First-principles data

formula	space group	case	theory	remark	result
HfI4 adsorbed on bare monoclinic HfO2(-111)	-	coverage 0.76 per nm², intact	r²SCAN+rVV10	-	net Bader charge on the adsorbate -0.03 e; vacuum level shift on adsorption 0.88 eV
splitting of chemisorbed SiF$_3$I into adsorbed SiF$_3$ and an iodine adatom on Si-terminated Mo$_5$Si$_3$(110)	-	-	harmonic transition-state theory on rev-vdW-DF2	this method missed its lab check on barriers	log10 of the forward rate constant in s⁻¹ (200 °C) 11.0; log10 of the forward rate constant in s⁻¹ (300 °C) 11.3; log10 of the forward rate constant in s⁻¹ (400 °C) 11.4; log10 of the backward rate constant in s⁻¹ (300 °C, per site at unit coverages) -4.4; log10 of the reaction probability per collision from the gas (300 °C) -1.9
surface-hydroxylated α-Al$_2$O$_3$(0001) with bridge-bonded OH at an areal density of 15.3 nm⁻²	-	band of the bend of OH bonded to two Al (the highest in wavenumber of 3 such; 2 modes per cell) at the reacting site after the step O-H* + (O)2HfCl2* → (O)3HfCl* + HCl (earlier: HfCl4 binds at O-H and loses Cl as HCl, then the grafted group loses Cl as HCl to another O-H), cell area 1.4 nm²	rev-vdW-DF2	not checked against measurements; the product may have lower forms	infrared intensity (per cell, field normal to the surface) 5.9 km/mol
reaction Rh(acac)(cod)* → Rh(cyclo[CH2CH2CHCHCH2CHCHCH])(acac)* + H* on Rh(211) precovered with 5.6 CH3 per nm²	-	1.78 nm² cell, acac: acetylacetonate, cod: 1,5-cyclooctadiene	rev-vdW-DF2	-	C-H distance in the transition state (breaking bond) 1.55 Å; magnitude of the transition state's imaginary frequency (rigid slab) 866 cm-1; net Bader charge on the adsorbate in the transition state -0.36 e; zero-point correction to the forward barrier -0.14 eV
tetragonal phase of ZrO$_2$ (space group P42/nmc) with N and Cl substituted on 3.12% and 3.12% of the anion sites, respectively	-	Zr$_{32}$O$_{60}$N$_2$Cl$_2$ cell at its equilibrium lattice parameters	r²SCAN+rVV10	the tetragonal cell is distorted, and is tetragonal only on average	effective coordination number of N 3.8; mean bond length of N 2.120 Å
dissociation of adsorbed HCOOH into COOH* and H* on Ir(111) bearing 1.9 hexafluoroacetylacetonate per nm²	-	1.61 nm² cell, hfac: hexafluoroacetylacetonate	r²SCAN+rVV10//rev-vdW-DF2	the same calculation in rev-vdW-DF2 missed its lab check on clean surfaces' barriers; any barrier to entering the layer is left out	energy of the transition state relative to the gas-phase reactant -0.35 eV
hydroxylated monoclinic ZrO2(-111), with 4.5 bridging OH per nm²	-	N atom (in C6H18N3Ti; bonded to 2 C and Ti, and to Zr of the surface; one of 2 alike) of the adsorbed product of the step O-H* + Ti(NMe2)4 → O-Ti(NMe2)3* + HNMe2, coverage 0.75 per nm²	r²SCAN ΔSCF on r²SCAN+rVV10 geometries	not checked against measurements; the product may have lower forms	core-level N 1s binding-energy shift (relative to N bonded to 2 C and Ti in gaseous Ti(NMe2)4) -0.28 eV; initial-state part of the N 1s shift (relative to N bonded to 2 C and Ti in gaseous Ti(NMe2)4) 0.74 eV; final-state (screening) part of the N 1s shift (relative to N bonded to 2 C and Ti in gaseous Ti(NMe2)4) -1.02 eV
NH2 adsorbed on GaAs(110), with one OH on each top Ga and one H on each top As	-	coverage 0.74 per nm², reacted: NH3 (with H from the surface, unbound)	r²SCAN+rVV10	not checked against measurements; the surface is metastable, as it has a lower form; other products may be lower	reactive adsorption energy from the gas (negative if exothermic) -2.24 eV
SiO$_2$(101) (α-cristobalite, 4.9 single silanols/nm²)	-	reaction Ge-O-H* + SiMe3(NMe2) → Ge-O-SiMe3* + HNMe2 (next cycle's ligand exchange; following O-H* + GeCl4 → O-GeCl3* + HCl and then O-GeCl3* + H2O → O-GeCl2(OH)* + HCl and then O-GeCl2(OH)* + H2O → O-GeCl(OH)2* + HCl and then O-GeCl(OH)2* + H2O → O-Ge(OH)3* + HCl; the grafted Ge is bonded to one O of the surface), 1.63 nm² supercell	HSE06-D3(BJ)//r²SCAN+rVV10 with a CCSD(T) cluster correction	r2SCAN+rVV10 missed its lab check on barriers	activation barrier (from the adsorbed state) 0.60 eV; transition-state energy (relative to the separated reactants) -0.40 eV; reverse barrier (from the adsorbed products) 0.98 eV
Si$_3$N$_4$(0001) (β phase, NH$_2$: 6.0 nm⁻², NH: 6.0 nm⁻²)	-	Hf atom (in a molecule with no bond to the surface; bonded to 4 N) of intact adsorbed Hf(NEt2)4, adsorbate coverage of 0.67 per nm²	r²SCAN ΔSCF on r²SCAN+rVV10 geometries	its lab check passed, but had no case like this; its calibration, in a metal, may not carry over; less sure for a transition metal in a compound	core-level Hf 4f7/2 binding energy (from the vacuum level of the adsorbate-free surface, calibrated to one measured line) 19.47 eV
As$_2$Se$_3$ (arsenic triselenide)	C2/m, No. 12	Ni interstitial ($\mathrm{Ni_{i}}$)	HSE06 hybrid DFT	a lower state may be missing; unreliable, as a larger cell changes the relaxation energy greatly; this method missed its lab check on levels	relaxation energy (hole capture at charge +1) 0.59 eV
RuSi (ruthenium monosilicide)	Pm-3m, No. 221	freestanding 1.44 nm (110) film, 7-layer slab	RPBE on rescaled r²SCAN geometries	not checked against measurements	excess energy over the bulk crystal (0 K) 0.158 eV/atom; excess energy per nominal surface area (0 K) 1.44 J/m²
clean TiN(100)	-	O atom (bonded to C, and to Ti of the surface; one of 2 alike) of intact adsorbed RuCpEt(CO)2, adsorbate coverage of 0.86 per nm²	RPBE ΔSCF on r²SCAN+rVV10 geometries	not checked against measurements	core-level O 1s binding-energy shift (relative to O bonded to C in gaseous RuCpEt(CO)2, after adding the adsorbate-free surface's work function) -3.96 eV
gaseous GeCl2Br2	-	name: dibromodichlorogermane	binary-encounter-Bethe (BEB) theory on G0W0 levels//ωB97X-D3(BJ)	not checked against measurements	total electron-impact ionization cross section at 100 eV 16.7 Å²; total electron-impact ionization cross section at 200 eV 12.5 Å²; total electron-impact ionization cross section at 500 eV 7.04 Å²; total electron-impact ionization cross section at 1000 eV 4.19 Å²
homogeneous gas reaction TaCl$_5$ + SiHCl → Ta(SiHCl$_2$)Cl$_4$ (bond insertion)	-	-	ωB97M-V//ωB97X-D3(BJ)	this method missed its lab check on transition metals' reaction enthalpies; an atom bridges the metal and another atom in the product	reaction enthalpy at 298 K -162.6 kJ/mol; Gibbs energy of reaction at 100 °C and 1 bar -101.8 kJ/mol; Gibbs energy of reaction at 200 °C and 1 bar -85.1 kJ/mol; Gibbs energy of reaction at 300 °C and 1 bar -68.6 kJ/mol; Gibbs energy of reaction at 400 °C and 1 bar -52.1 kJ/mol
RhAl (rhodium aluminide)	Pm-3m, No. 221	tensile axis ∥ [111], all other σ$_{ij}$ = 0	r2SCAN meta-GGA	-	transverse strain (perpendicular to the load and to [1-10], at 1% tensile strain) -0.3 %; transverse strain (perpendicular to the load and to [1-10], at 2.5% tensile strain) -0.6 %; transverse strain (perpendicular to the load and to [1-10], at 5% tensile strain) -1.3 %; transverse strain (perpendicular to the load and to [1-10], at 7.5% tensile strain) -1.9 %; transverse strain (perpendicular to the load and to [1-10], at 10% tensile strain) -2.5 %; transverse strain (perpendicular to the load and to [1-10], at 12.5% tensile strain) -3.1 %
clean Si(001)-2×1 apart from a top layer of Ge	-	reaction CH2CH(CH3)2* → H* + CH2C(CH3)2(g) (β-hydride elimination; the group's β H atom goes to a surface Ge atom that is two bonds from its site) at the two atoms of one dimer (Ge-CH2CH(CH3)2 and Ge-H), 2.36 nm² supercell	rev-vdW-DF2//r²SCAN+rVV10	not checked against measurements; a state with two lone dangling bonds may have a lower, spin-polarized form	activation barrier 1.32 eV; reverse barrier (from the adsorbed products) 0.51 eV; overall barrier (largest rise from any state to a later one, desorption included) 1.87 eV
MgZn7Se8	F-43m	Ag on Mg's site, an ordered alloy	DD-RSH-CAM	-	distance from the Ag atom to its nearest neighbour, Se (charge +1) 2.53 Å; displacement of the Ag atom from the lattice site (charge +1) 0.04 Å; distance from the Ag atom to its nearest neighbour, Se (charge 0) 2.56 Å; displacement of the Ag atom from the lattice site (charge 0) 0.03 Å; distance from the Ag atom to its nearest neighbour, Se (charge -1) 2.57 Å; displacement of the Ag atom from the lattice site (charge -1) 0.02 Å
dangling bond of N3≡Ga• type near the SiO$_2$ interface with both polar faces of Al$_{0.25}$Ga$_{0.75}$N	-	0.6 Å into the Al0.25Ga0.75N from interface 1, the metal face, (0001), of Al0.25Ga0.75N against SiO2, total charge 0, reaction: among the atoms of Ga• + H2S, a step that breaks Ga-O and S-H and forms Al-S, Ga-O and O-H	LC-ωPBE	one path at one site in one model; a more direct path may be much lower; more than one step, with one saddle converged; not checked against measurements	forward barrier 1.38 eV; reverse barrier 1.44 eV
the reaction Ru(PF3)5(g) + 15/2 H2(g) + 5 NH3(g) → Ru(s) + 5/2 N2(g) + 5 PH3(g) + 15 HF(g)	-	-	RPBE//rev-vdW-DF2	this method missed its lab check, putting depositions too far uphill	reaction free energy with each gas at 1 bar (400 °C) 0.00 eV
wurtzite GaN with 12.5% Mg and 12.5% Sn on the cation sublattice	-	stress-free, Ga$_{36}$Mg$_6$Sn$_6$N$_{48}$ SQS supercell, one configuration	HSE06 hybrid DFT	not checked against measurements	static permittivity perpendicular to c (at fixed strain) 9.68; static permittivity along c (at fixed strain) 10.95
Si dangling bond back-bonded to two Si and one O near the SiO$_2$/Si(001) interface	-	1.2 Å into the Si from interface 1, total charge +1, reaction: Si-H + H in a bond of the channel → bare Si + H2	r2SCAN meta-GGA	one path at one site in one model; the same calculation in HSE06 missed its lab check	reverse barrier 0.71 eV
non-crystalline In–Ga–Zn oxide with [In]:[Ga]:[Zn] = 2:3:1	-	O atom (bonded to 4 Ga; 2.54 Å from the defect) at an O vacancy holding two H (charge 0; as two H on metals; the missing O was bonded to 1 In, 2 Ga and 1 Zn; nearest metals Ga at 2.0 Å, Ga at 2.2 Å, In at 2.3 Å, Zn at 2.8 Å and Ga at 3.4 Å)	r2SCAN meta-GGA	not checked against measurements; a learned potential made the glass; with the core hole its sign may differ	initial-state O 1s binding-energy shift (relative to its element's mean in the defect-free film) 0.05 eV; initial-state O 1s binding-energy shift (relative to the same atom without the defect) -0.11 eV
non-crystalline In–Ga–Zn oxide with [In]:[Ga]:[Zn] = 1:3:2	-	O atom (bonded to 1 In and 2 Ga; 3.92 Å from the defect) (the higher in coupling of 2 such) at interstitial H (charge +1; as a hydroxyl; nearest metals Ga at 2.4 Å, Ga at 2.5 Å, Ga at 2.5 Å, Zn at 2.6 Å and In at 3.1 Å)	LAK on r²SCAN geometries	such values missed their lab check; a learned potential made the glass	quadrupole coupling C_Q of ¹⁷O 5.73 MHz
zinc-blende ZnSe	-	complex formed by substitutional In on the Zn site and substitutional N on the Se site (InZn–NSe), charge 0, atom: N with 3 Zn at 1.99 Å and 1 In at 2.12 Å, part of the defect	r²SCAN ΔSCF	such values missed their lab check	core-level N 1s binding-energy shift (relative to N on Se's site at charge -1) 0.66 eV; initial-state part of the N 1s shift (relative to N on Se's site at charge -1) 0.76 eV; final-state (screening) part of the N 1s shift (relative to N on Se's site at charge -1) -0.10 eV
SiO$_2$/4H-SiC(1-100) interface	-	interstitial C (charge -1; spin moment 1 μB; 0.9 Å into the 4H-SiC from the interface; nearest its centre are C at 0.0 Å, C at 1.5 Å and C at 1.6 Å) in a stack	PBEsol on HSE06 geometries	atoms' shifts narrowly missed their lab check; one small model of the interface; includes a wider rearrangement of the stack; atoms move off their sites	initial-state C 1s binding-energy shift caused by the defect (one atom 3.1 Å from the defect's centre, the lower in value of 2 sorts there) -0.65 eV; initial-state C 1s binding-energy shift caused by the defect (one atom 3.1 Å from the defect's centre, the higher in value of 2 sorts there) -0.38 eV
Y_Ga at the 180° domain wall parallel to (11-20) in hexagonal wurtzite GaN	-	inversion domain boundary of armchair type, q = 0, areal defect density 1/(114 Å²)	r²SCAN+rVV10	-	shortest bond of Y (at its best place at the wall) 2.15 Å; Bader charge of Y (at its best place at the wall) 2.00 e; shortest bond of Y (in its preferred domain) 2.18 Å; Bader charge of Y (in its preferred domain) 2.00 e
Al2La	Fd-3m	interstitial N next to a vacancy of Al	DFT (PBEsol)	not checked against measurements	formation energy relative to that of N's most stable site (extreme Al-rich limit, where a native defect costs no energy) 1.95 eV; formation energy relative to that of N's most stable site (extreme La-rich limit, where a native defect costs no energy) 0.75 eV; formation energy relative to that of N's most stable site (chemical potentials midway between their two extremes) 1.35 eV
NH$_2$/H-terminated GaN(10-10) (one NH$_2$ on each top-layer Ga, one H on each top-layer N)	-	O atom (bonded to N of the surface) of reacted O3 (split into H2NO (with NH2 from the slab, with no bond to the surface) and O2 (on Ga)), adsorbate coverage of 1.01 per nm²	r²SCAN ΔSCF on r²SCAN+rVV10 geometries	its lab check passed, but had no case like this; other products may be lower; less sure, as electrons probably drifted into a level that the hole pulls down	core-level O 1s binding energy (from the vacuum level of the adsorbate-free surface, calibrated to one measured line) 537.02 eV
2H-aluminum nitride	-	complex formed by substitutional Ca on the Al site and substitutional Hf on the Al site (CaAl–HfAl), charge +1, spin 1/2, about C1 symmetry, nucleus: Hf with 4 N at 1.98 to 2.05 Å, part of the defect, 4.74 Å from the atom with the most spin	DD-PBE0 on HSE06 geometries	the isotropic part lacks core polarization	isotropic ¹⁷⁷Hf hyperfine coupling a -0.07 MHz; axial ¹⁷⁷Hf hyperfine coupling b (A∥ = a + 2b) 0.03 MHz
Ni atom dissolved interstitially in amorphous SrTiO$_3$	-	charge state +1, E$_F$ at midgap, averaged over the lowest-energy site of each cell	DD-PBE0 on r²SCAN geometries	not checked against measurements; a learned potential made the glass	solution energy (against a free Ni atom) -3.49 eV
amorphous silicon oxycarbide with 9% C and no H (modelled as Si42C10O64)	-	reaction Si-C + HBr → Si-Br + H-C of one molecule with one Si-C bond, at one 1.89 Å bond picked as typical, with the attacked Si bonded to 2 O and 2 C, and the leaving C to 4 Si at angles of 82°, 112° and 120° to the bond	transition-state theory on r²SCAN+rVV10	not checked against measurements; the glass is a bond-switching model; no tunnelling or back reaction	log10 of the prefactor in s⁻¹ (including the zero-point term, 900 °C) 11.9